{"formula": "LaY2O3Br3", "sg": "C2/m", "xc": "r²SCAN", "ΔH_f [eV atom⁻¹]": -3.24}
{"formula": "MgBe2N2", "sg": "Pnma", "xc": "r2SCAN+rVV10", "ΔH_f [eV atom⁻¹]": -1.08}
{"formula": "antiperovskite Tb₃AlC", "xc": "r²SCAN", "ΔH_f [eV atom⁻¹]": -0.51}
{"formula": "Pr₃Cu₄Ge₄", "sg": "Immm, #71", "xc": "r²SCAN", "ΔH_f [eV atom⁻¹]": -0.64}
{"formula": "Th₃BS", "sg": "P3m1, #156", "xc": "r2SCAN+rVV10", "ΔH_f [eV atom⁻¹]": -0.80}
{"formula": "LiMgHf₂Ge₂", "sg": "P4̄m2, #115", "xc": "PBE", "ΔH_f [eV atom⁻¹]": -0.48}
{"formula": "Hg₂CrO₅", "sg": "P2₁/m, #11", "xc": "r2SCAN+U", "ΔH_f [eV atom⁻¹]": -0.97}
{"formula": "CuNbS₂", "sg": "P6₃mc, #186", "xc": "r²SCAN", "ΔH_f [eV atom⁻¹]": -0.98}
{"formula": "La₂W₂C₃", "sg": "C2/m, #12", "xc": "r²SCAN", "ΔH_f [eV atom⁻¹]": -0.24}
{"formula": "calcium metavanadate", "sg": "C2/m, #12", "xc": "r2SCAN+rVV10", "ΔH_f [eV atom⁻¹]": -2.84, "measured": "formation enthalpy -2329.3 kJ/mol, or -2.6824 eV/atom (single crystal, 298 K)"}
{"formula": "CaSiSe₃", "sg": "C2/c, #15", "xc": "r2SCAN+rVV10", "ΔH_f [eV atom⁻¹]": -1.16}
{"formula": "hafnium diphosphide", "sg": "Pnma, #62", "xc": "r²SCAN", "ΔH_f [eV atom⁻¹]": -1.01}